Computed values

Q: What does MS2 give for Sn4S2SeTe (C2/m) (remark: doubtful: it includes the strain energy of another functional's geometry)?
A: The formation enthalpy is -0.34 eV/atom.

Task: estimate the DFT-r2SCAN result for Mn2AlB2 MAB phase (remark: doubtful: it includes the strain energy of another functional's geometry).
Answer: formation enthalpy -0.36 eV/atom

Task: estimate the SCAN result for Ni4N (P-43m) (remark: doubtful: it includes the strain energy of another functional's geometry).
Answer: formation enthalpy 0.23 eV/atom

Task: estimate the RPBE result for ScAlO3 (R3c) (remark: doubtful: it includes the strain energy of another functional's geometry).
Answer: formation enthalpy -3.07 eV/atom

Q: What does DFT (LDA) give for LuAuGe (P63mc)?
A: The formation enthalpy is -0.84 eV/atom.

Q: What does DFT-r2SCAN give for Ag2GaAlS4 (I-4) (remark: doubtful: it includes the strain energy of another functional's geometry)?
A: The formation enthalpy is -0.78 eV/atom.

Task: estimate the DFT-PBEsol result for Y2GaAlO6 (P-6m2).
Answer: formation enthalpy -3.10 eV/atom

Q: What does vdW-DF-cx give for ZrTaSi2 (Pmc21) (remark: doubtful: it includes the strain energy of another functional's geometry)?
A: The formation enthalpy is -0.68 eV/atom.

Task: estimate the DFT-PBEsol result for Ba3Al2Sn2 (Immm).
Answer: formation enthalpy -0.54 eV/atom

Task: estimate the DFT-PBE result for Sc4RuNi6Al6 (Im-3m).
Answer: formation enthalpy -0.60 eV/atom

Task: estimate the DFT-PBE result for theta-TaN (remark: doubtful: it includes the strain energy of another functional's geometry).
Answer: formation enthalpy -1.12 eV/atom
As measured, TaN (hexagonal) has a formation enthalpy of -251 kJ/mol (298 K).

Task: estimate the SevenNet-0 (machine-learned potential) result for ordered Hg0.25Cd0.75S (Cm).
Answer: formation enthalpy -0.51 eV/atom

Task: estimate the DFT-PBE result for CaZn3O4 (Cm) (remark: doubtful: it includes the strain energy of another functional's geometry).
Answer: formation enthalpy -1.72 eV/atom

Task: estimate the MACE-MPA-0 (machine-learned potential) result for NaLiSbNbS6 (R3).
Answer: formation enthalpy -0.71 eV/atom

Task: estimate the DFT (LDA) result for MnFe2PdNi8 (Pmmm).
Answer: formation enthalpy -0.03 eV/atom

Q: What does DFT-r2SCAN give for Hf3Si3N8 (Imm2) (remark: doubtful)?
A: The formation enthalpy is -1.31 eV/atom.

Q: What does PBE+U give for GdAuAs (Pnma)?
A: The formation enthalpy is -0.83 eV/atom.

Q: What does DFT-PBE give for Ta2VN3 (P-6m2)?
A: The formation enthalpy is -1.12 eV/atom.

Task: estimate the DFT-PBEsol result for PdPtNi2Si4 (Pm).
Answer: formation enthalpy -0.61 eV/atom

Task: estimate the SCAN result for In3PSb2 (Cmmm) (remark: doubtful: it includes the strain energy of another functional's geometry).
Answer: formation enthalpy 0.03 eV/atom

Task: estimate the DFT-PBE result for VSO5 (Pnma).
Answer: formation enthalpy -1.72 eV/atom
In the lab, VSO5 (phase not stated) shows a formation enthalpy of -312.5 kcal/mol (298 K).

Task: estimate the DFT-PBEsol result for CaCu5-type YCu5.
Answer: formation enthalpy -0.20 eV/atom

Task: estimate the DFT-PBEsol result for Lu2ScIn9 (P-3m1) (remark: doubtful: it includes the strain energy of another functional's geometry).
Answer: formation enthalpy -0.37 eV/atom

Task: estimate the DFT-r2SCAN result for SnHgSeTe (Pm).
Answer: formation enthalpy -0.23 eV/atom

Q: What does SevenNet-l3i5 (machine-learned potential) give for Lu2TaNbO8 (C2)?
A: The formation enthalpy is -3.20 eV/atom.

Q: What does DFT-PBE give for NaYSe2 (R-3m)?
A: The formation enthalpy is -1.72 eV/atom.

Task: estimate the WC result for 6H-SiC (P63mc) (initialized in form 1 of P63mc) (remark: doubtful: it includes the strain energy of another functional's geometry).
Answer: formation enthalpy -0.26 eV/atom
In experiments on it, the formation enthalpy is -65.2 kJ/mol, or -0.338 eV/atom (6H, 298 K).

Task: estimate the DFT-PBE result for Na2P2Te3S3 (Cm).
Answer: formation enthalpy -0.34 eV/atom

Q: What does DFT-PBEsol give for In2Ga2P3As (Pm)?
A: The formation enthalpy is -0.26 eV/atom.

Task: estimate the DFT (LDA) result for cubic perovskite PbHfO3 (Pmmm initial structure).
Answer: formation enthalpy -2.92 eV/atom

Task: estimate the LAK result for BaPbSn2Se6 (P4/mmm) (remark: doubtful: it includes the strain energy of another functional's geometry).
Answer: formation enthalpy -0.47 eV/atom

Q: What does DFT-PBE give for epsilon-Cu3Sn (Pmmn)?
A: The formation enthalpy is 0.01 eV/atom.
Experimentally, it has a formation enthalpy of -32.8 kJ/mol (orthorhombic Cu3Ti type).